With PBE0-D3(BJ)/SMD//B3LYP-D4, we obtain for the wet-etch step in which aqueous F⁻ breaks the Si-H bond on silicon (modeled as the cluster Si(SiH3)3-H) (2 further explicit waters, etchant at 1 mol/L, associative path) (remark: this method missed its lab check) a Gibbs free energy of the reactant complex relative to the separated reactants at 25 °C of 34.7 kJ/mol, a G_rel of the 1st TS (forming Si–F bond, 25 °C, zero at separated reactants) of 56.8 kJ/mol, a G_rel of the intermediate (adduct, 25 °C, separated reactants as reference) of 47.9 kJ/mol, a Gibbs free energy of TS2 (Si–H bond cleavage with H transfer) relative to the separated reactants at 25 °C of 103.0 kJ/mol and a Gibbs free energy change from the separated reactants to the product complex at 25 °C of 13.3 kJ/mol.
With PBE0-D3(BJ)/SMD//B3LYP-D4, we obtain for acidic hydrolytic cleavage of the Zr-O bond joining Zr(OSiH3)2(OH) and OSiH3 by H3O⁺ in aqueous solution, as a cluster model of zirconium silicate (3 further explicit waters, etchant at 1 mol/L, hydrolysis) (remark: this method missed its lab check; includes the metal's uptake of water; the metal may hold too few waters; forms with a further bridge, which can be much lower, were left out) a Gibbs free energy of the reactant complex relative to the separated reactants at 25 °C of -37.1 kJ/mol, a relative Gibbs free energy of the Zr–O cleavage TS at 25 °C (separated reactants = 0) of 16.6 kJ/mol and a Gibbs free energy change from the separated reactants to the product complex at 25 °C of -5.1 kJ/mol.
Calculations on aqueous-phase scission of the zinc–selenium bond in Zn(OH)(H2O)2-SeH (a molecular model for ZnSe) by H3PO4 (3 further explicit waters, etchant at 1 mol/L, a path on which the metal first binds the new group) with LC-ωPBE-D3(BJ)/SMD//B3LYP-D4 (remark: this method missed its lab check; includes the metal's uptake of water; the metal may hold too few waters) yield a Gibbs free energy of the reactant complex relative to the separated reactants at 25 °C of -39.3 kJ/mol, a G_rel of the 1st TS (forming Zn–O bond, 25 °C, zero at separated reactants) of -19.8 kJ/mol, a Gibbs free energy change from the separated reactants to the bond-intact intermediate bearing a new non-water ligand on the metal center at 25 °C of -55.9 kJ/mol, a Gibbs energy of the Zn–Se cleavage transition state (TS2) at 25 °C measured from the reactants at infinite separation of -0.9 kJ/mol and a Gibbs free energy change from the separated reactants to the product complex at 25 °C of -15.7 kJ/mol.
Calculations on the aqueous cleavage of the Ti-N bond of Ti(OOH)(OH)2-NHTi(OH)3 (a cluster model of titanium nitride in peroxide) by HF with H3O⁺ (3 further explicit waters, etchant at 1 mol/L, its parts already together, a path on which the metal first binds the new group) with r2SCAN-D4/SMD//B3LYP-D4 (remark: this method missed its lab check; includes the metal's uptake of water; the metal may hold too few waters; forms with a further bridge, which can be much lower, were left out) yield a Gibbs free energy of the reactant complex relative to the separated reactants at 25 °C of -44.5 kJ/mol, a G_rel of the 1st TS (forming Ti–F bond, 25 °C, zero at separated reactants) of -11.1 kJ/mol, a Gibbs free energy change from the separated reactants to the bond-intact intermediate bearing a new non-water ligand on the metal center at 25 °C of -76.7 kJ/mol, a Gibbs energy of the Ti–N cleavage transition state (TS2) at 25 °C measured from the reactants at infinite separation of -48.3 kJ/mol and a Gibbs free energy change from the separated reactants to the product complex at 25 °C of -157.2 kJ/mol.
With LC-ωPBE-D3(BJ)/SMD//B3LYP-D4, we obtain for Si-O bond breaking by HF2⁻(aq) in SiO2 modeled as a Si(OH)3-OSi(OH)F2 cluster (3 further explicit waters, etchant at 1 mol/L, associative path) (remark: this method missed its lab check) a Gibbs free energy of the reactant complex relative to the separated reactants at 25 °C of -4.5 kJ/mol.
Calculations on W-O bond breaking by OH⁻(aq) in WO3 modeled as a WO2(OH)-OWO2OH cluster (6 further explicit waters, etchant at 1 mol/L, hydrolysis) with ωB97M-V/C-PCM//B3LYP-D4 (remark: this method missed its lab check; includes the metal's uptake of water; the metal may hold too few waters; forms with a further bridge, which can be much lower, were left out) yield a Gibbs free energy of the reactant complex relative to the separated reactants at 25 °C of -168.5 kJ/mol, a relative Gibbs free energy of the W–O cleavage TS at 25 °C (separated reactants = 0) of -132.9 kJ/mol and a Gibbs free energy change from the separated reactants to the product complex at 25 °C of -139.5 kJ/mol.
Calculations on the aqueous cleavage of the Si-N bond of Si(NH2)F2-NHSiH3 (a cluster model of silicon nitride) by F⁻ with NH4⁺ (3 further explicit waters, etchant at 1 mol/L, its parts already together, associative path) with ωB97M-V/SMD//B3LYP-D4 (remark: this method missed its lab check) yield a Gibbs free energy of the reactant complex relative to the separated reactants at 25 °C of 24.3 kJ/mol, a G(first intermediate, adduct) − G(separated reactants) at 25 °C of -9.3 kJ/mol, a ΔG(separated reactants → TS2) at 25 °C (H transfer) of 3.8 kJ/mol, a ΔG of the second intermediate vs. separated reactants (adduct, 25 °C) of -15.6 kJ/mol, a ΔG‡ of TS3 for Si–O formation with H transfer at 25 °C, measured from the separated reactants of 12.0 kJ/mol and a relative free energy ΔG of the adduct INT3 at 25 °C with the separated reactants as reference of -30.2 kJ/mol.
Calculations on the aqueous cleavage of the Si-O bond of Si(OH)3-OAs(OH)2 (a cluster model of arsenic-doped oxide) by F⁻ with NH4⁺ (3 further explicit waters, etchant at 1 mol/L, its parts already together, associative path) with ωB97M-V/C-PCM//B3LYP-D4 (remark: this method missed its lab check) yield a Gibbs free energy of the reactant complex relative to the separated reactants at 25 °C of -3.0 kJ/mol, a G_rel of the 1st TS (forming Si–F bond, 25 °C, zero at separated reactants) of 26.0 kJ/mol, a G_rel of the intermediate (adduct, 25 °C, separated reactants as reference) of 12.8 kJ/mol, a Gibbs energy of the Si–O cleavage transition state (TS2) at 25 °C measured from the reactants at infinite separation of 37.2 kJ/mol and a Gibbs free energy change from the separated reactants to the product complex at 25 °C of 12.7 kJ/mol.
With ωB97M-V/C-PCM//B3LYP-D4, we obtain for aqueous-phase scission of the silicon–oxygen bond in Si(OH)3-OSiH3 (a molecular model for SiO2) by H3PO4 (4 further explicit waters, etchant at 1 mol/L, associative path) (remark: this method missed its lab check) a Gibbs free energy of the reactant complex relative to the separated reactants at 25 °C of 26.2 kJ/mol, a G_rel of the intermediate (adduct, 25 °C, separated reactants as reference) of 52.7 kJ/mol, a free energy of the second transition state (Si–O bond breaking and hydrogen transfer) with respect to the isolated reactants at 25 °C of 75.9 kJ/mol and a Gibbs free energy change from the separated reactants to the product complex at 25 °C of 26.5 kJ/mol.
With ωB97M-V/C-PCM//B3LYP-D4, we obtain for the aqueous-phase reaction of F⁻ with Si(SiH3)(OH)2-SiH3 (Si cluster model) that breaks the Si-Si bond (no further explicit waters, etchant at 1 mol/L, associative path) (remark: this method missed its lab check; with so few waters the separated reactants lie too high, so the etchant seems too reactive) a Gibbs free energy of the reactant complex relative to the separated reactants at 25 °C of -38.8 kJ/mol, a G_rel of the 1st TS (forming Si–F bond, 25 °C, zero at separated reactants) of -24.3 kJ/mol, a G(first intermediate, adduct) − G(separated reactants) at 25 °C of -53.3 kJ/mol, a Gibbs free energy ΔG at 25 °C of the second transition state, in which the Si–Si bond breaks, referenced to infinitely separated reactants of -51.4 kJ/mol, a relative Gibbs energy ΔG of INT2 (bond cleaved, incoming group bound to the central atom, 25 °C, separated reactants as zero) of -60.7 kJ/mol and a Gibbs free energy of TS3 (H transfer) relative to the separated reactants at 25 °C of -54.0 kJ/mol.
With r2SCAN-D4/SMD//B3LYP-D4, we obtain for the aqueous oxidation of the Si-P bond of Si(OH)3-PH2 (a cluster model of phosphorus-doped silicon) by H2O2 (3 further explicit waters, etchant at 1 mol/L, multistep oxidation) (remark: this method missed its lab check) a Gibbs free energy of the reactant complex relative to the separated reactants at 25 °C of 14.8 kJ/mol, a G_rel of the intermediate (adduct, 25 °C, separated reactants as reference) of 68.3 kJ/mol, a ΔG(TS2) vs. separated reactants, P–O bond forming, Si–P and O–O bonds breaking, 2 H transfers, T = 25 °C of 59.0 kJ/mol and a Gibbs free energy change from the separated reactants to the product complex at 25 °C of -417.8 kJ/mol.
With LC-ωPBE-D3(BJ)/SMD//B3LYP-D4, we obtain for the aqueous cleavage of the Ta-O bond of TaO(OH)2-OTaO(OH)2 (a cluster model of Ta2O5) by water (1 further explicit water, in pure water, hydrolysis) (remark: this method missed its lab check; includes the metal's uptake of water; the metal may hold too few waters; forms with a further bridge, which can be much lower, were left out) a Gibbs free energy of the reactant complex relative to the separated reactants at 25 °C of -39.2 kJ/mol and a Gibbs free energy change from the separated reactants to the product complex at 25 °C of 18.8 kJ/mol.
Calculations on the Si-Si bond of SiF-Si at a corner of an H-terminated ten-atom silicon cluster (a (111) surface model), oxidized by H2O2 in the presence of NH3 in water (3 further explicit waters, etchant at 1 mol/L, its parts already together, multistep oxidation) with ωB97M-V/C-PCM//B3LYP-D4 (remark: this method missed its lab check) yield a Gibbs free energy of the reactant complex relative to the separated reactants at 25 °C of 40.4 kJ/mol, a relative Gibbs energy of TS1 (Si-O bond forming and H transfer, 25 °C, separated reactants taken as zero) of 49.7 kJ/mol, a G_rel of the intermediate (adduct, 25 °C, separated reactants as reference) of 32.2 kJ/mol, a relative Gibbs energy of TS2 at 25 °C (forming Si-O, breaking Si-Si and O-O, transferring H, separated reactants = 0) of 42.6 kJ/mol and a Gibbs free energy change from the separated reactants to the product complex at 25 °C of -487.2 kJ/mol.
Calculations on Si-Ge bond breaking by NH2O⁻(aq) in SiGe modeled as a SiH2(OH)-GeH3 cluster (3 further explicit waters, etchant at 1 mol/L, associative path) with LC-ωPBE-D3(BJ)/SMD//B3LYP-D4 (remark: this method missed its lab check) yield a Gibbs free energy of the reactant complex relative to the separated reactants at 25 °C of -12.7 kJ/mol, a relative Gibbs energy of TS1 (Si-O bond forming and H transfer, 25 °C, separated reactants taken as zero) of 18.1 kJ/mol, a G(first intermediate, adduct) − G(separated reactants) at 25 °C of -11.2 kJ/mol, a Gibbs energy of the Si–Ge cleavage transition state (TS2) at 25 °C measured from the reactants at infinite separation of 9.7 kJ/mol, a relative Gibbs energy ΔG of INT2 (bond cleaved, incoming group bound to the central atom, 25 °C, separated reactants as zero) of -8.0 kJ/mol and a Gibbs free energy of TS3 (H transfer) relative to the separated reactants at 25 °C of -0.7 kJ/mol.
With LC-ωPBE-D3(BJ)/SMD//B3LYP-D4, we obtain for the breaking of the Ga-O bond in a cluster model of Ga2O3, Ga(OH)F(H2O)-OGa(OH)2(H2O), by HF with H3O⁺ participation in the aqueous phase (3 further explicit waters, etchant at 1 mol/L, its parts already together, a path on which the metal first binds the new group) (remark: this method missed its lab check; includes the metal's uptake of water; the metal may hold too few waters; forms with a further bridge, which can be much lower, were left out) a Gibbs free energy of the reactant complex relative to the separated reactants at 25 °C of -44.8 kJ/mol, a G_rel of the 1st TS (forming Ga–F bond, 25 °C, zero at separated reactants) of -35.9 kJ/mol, a free-energy difference at 25 °C (first intermediate, with the bond intact and a non-water entering group attached to the metal, minus separated reactants) of -60.4 kJ/mol, a ΔG(separated reactants → TS2) at 25 °C (H transfer) of -28.7 kJ/mol, a second-intermediate free energy referenced to the free reactants (bond not yet broken, entering group other than water bonded to the metal, 25 °C) of -28.0 kJ/mol and a free energy at 25 °C of the third activated complex (cleavage of the Ga-O bond) with the separated reactants taken as zero of -31.8 kJ/mol.
With r2SCAN-D4/SMD//B3LYP-D4, we obtain for the breaking of the Al-N bond in a cluster model of AlN, Al(NH2)2(NH3)-NHAl(NH2)2(NH3), by HF with H3O⁺ participation in the aqueous phase (3 further explicit waters, etchant at 1 mol/L, its parts already together, a path on which the metal first binds the new group) (remark: this method missed its lab check; includes the metal's uptake of water; the metal may hold too few waters; forms with a further bridge, which can be much lower, were left out) a Gibbs free energy of the reactant complex relative to the separated reactants at 25 °C of -428.3 kJ/mol, a G_rel of the 1st TS (forming Al–F bond, 25 °C, zero at separated reactants) of -385.1 kJ/mol, a Gibbs free energy change from the separated reactants to the bond-intact intermediate bearing a new non-water ligand on the metal center at 25 °C of -456.6 kJ/mol, a Gibbs energy of the Al–N cleavage transition state (TS2) at 25 °C measured from the reactants at infinite separation of -386.3 kJ/mol and a Gibbs free energy change from the separated reactants to the product complex at 25 °C of -486.5 kJ/mol.
Calculations on the aqueous cleavage of the W-O bond of WO2(OH)-OWO2OH (a cluster model of WO3) by H3PO4 (6 further explicit waters, etchant at 1 mol/L, a path on which the metal first binds the new group) with PBE0-D3(BJ)/SMD//B3LYP-D4 (remark: this method missed its lab check; includes the metal's uptake of water; the metal may hold too few waters; forms with a further bridge, which can be much lower, were left out) yield a Gibbs free energy of the reactant complex relative to the separated reactants at 25 °C of -37.8 kJ/mol, a G_rel of the 1st TS (forming W–O bond, 25 °C, zero at separated reactants) of -18.7 kJ/mol, a Gibbs free energy change from the separated reactants to the bond-intact intermediate bearing a new non-water ligand on the metal center at 25 °C of -40.6 kJ/mol and a Gibbs free energy change from the separated reactants to the product complex at 25 °C of -31.0 kJ/mol.
With ωB97M-V/SMD//B3LYP-D4, we obtain for H3PO4-facilitated water attack on cluster-modeled SiBN (Si(OH)3-NHBH2) with Si-N bond rupture in an aqueous medium (3 further explicit waters, etchant at 1 mol/L, direct path with no adduct) (remark: this method missed its lab check) a Gibbs free energy of the reactant complex relative to the separated reactants at 25 °C of 16.2 kJ/mol.
With r2SCAN-D4/SMD//B3LYP-D4, we obtain for aqueous-phase scission of the vanadium–oxygen bond in VO(OH)2-OVO(OH)2 (a molecular model for V2O5) by the F⁻ ion (3 further explicit waters, etchant at 1 mol/L, a path on which the metal first binds the new group) (remark: this method missed its lab check; a structure keeps a stray imaginary mode; includes the metal's uptake of water; the metal may hold too few waters; forms with a further bridge, which can be much lower, were left out) a Gibbs free energy of the reactant complex relative to the separated reactants at 25 °C of -15.8 kJ/mol.
Calculations on the reaction of the Ta2O5 model cluster TaO(OH)2-OTaO(OH)2 with HF2⁻ and NH4⁺ in water that breaks the Ta–O bond (3 further explicit waters, etchant at 1 mol/L, its parts already together, a path on which the metal first binds the new group) with PBE0-D3(BJ)/SMD//B3LYP-D4 (remark: this method missed its lab check; includes the metal's uptake of water; the metal may hold too few waters; forms with a further bridge, which can be much lower, were left out) yield a Gibbs free energy of the reactant complex relative to the separated reactants at 25 °C of -55.8 kJ/mol, a free-energy difference at 25 °C (first intermediate, with the bond intact and a non-water entering group attached to the metal, minus separated reactants) of -105.2 kJ/mol, a Gibbs energy ΔG of transition state 3 (involving 2 hydrogen transfers) at 25 °C referenced to the reactants at infinite separation of -80.8 kJ/mol and a Gibbs free energy change from the separated reactants to the product complex at 25 °C of -100.8 kJ/mol.
Calculations on aqueous-phase scission of the silicon–germanium bond in Si(GeH3)(SiH3)(OH)-GeH3 (a molecular model for SiGe) by the F⁻ ion (3 further explicit waters, etchant at 1 mol/L, associative path) with r2SCAN-D4/SMD//B3LYP-D4 (remark: this method missed its lab check) yield a Gibbs free energy of the reactant complex relative to the separated reactants at 25 °C of 15.2 kJ/mol, a G(first intermediate, adduct) − G(separated reactants) at 25 °C of 28.5 kJ/mol, a relative Gibbs energy ΔG of INT2 (bond cleaved, incoming group bound to the central atom, 25 °C, separated reactants as zero) of 34.8 kJ/mol, a Gibbs free energy of TS3 (H transfer) relative to the separated reactants at 25 °C of 29.3 kJ/mol and a Gibbs free energy change from the separated reactants to the product complex at 25 °C of -39.5 kJ/mol.
With r2SCAN-D4/SMD//B3LYP-D4, we obtain for aqueous-phase scission of the germanium–silicon bond in GeH2(SiH3)-SiH3 (a molecular model for SiGe) by the F⁻ ion (no further explicit waters, etchant at 1 mol/L, direct path with no adduct) (remark: this method missed its lab check; with so few waters the separated reactants lie too high, so the etchant seems too reactive) a Gibbs free energy of the reactant complex relative to the separated reactants at 25 °C of 15.2 kJ/mol and a Gibbs free energy change from the separated reactants to the product complex at 25 °C of 83.8 kJ/mol.
Calculations on the aqueous oxidation of the Ge-H bond of Ge(SiH3)3-H (a cluster model of SiGe) by ClO⁻ (3 further explicit waters, etchant at 1 mol/L, one-step oxidation) with LC-ωPBE-D3(BJ)/SMD//B3LYP-D4 (remark: this method missed its lab check) yield a Gibbs free energy of the reactant complex relative to the separated reactants at 25 °C of 42.4 kJ/mol, a Gibbs energy of the transition state relative to the separated reactants (Ge-O forms, H-O forms, Ge-H breaks and O-Cl breaks, 25 °C) of 135.6 kJ/mol and a Gibbs free energy change from the separated reactants to the product complex at 25 °C of -298.3 kJ/mol.
With ωB97M-V/C-PCM//B3LYP-D4, we obtain for the splitting by OH⁻ dissolved in water of the Si-Si bond between adjacent SiH2 units of the ring SiH2(SiH2)4 (a cluster standing in for amorphous silicon) (3 further explicit waters, etchant at 1 mol/L, associative path) (remark: this method missed its lab check) a Gibbs free energy of the reactant complex relative to the separated reactants at 25 °C of 25.6 kJ/mol, a G_rel of the 1st TS (forming Si–O bond, 25 °C, zero at separated reactants) of 35.8 kJ/mol, a G(first intermediate, adduct) − G(separated reactants) at 25 °C of 19.9 kJ/mol, a Gibbs free energy ΔG at 25 °C of the second transition state, in which the Si–Si bond breaks, referenced to infinitely separated reactants of 49.7 kJ/mol, a relative Gibbs energy ΔG of INT2 (bond cleaved, incoming group bound to the central atom, 25 °C, separated reactants as zero) of 5.1 kJ/mol and a Gibbs free energy of TS3 (H transfer) relative to the separated reactants at 25 °C of 17.3 kJ/mol.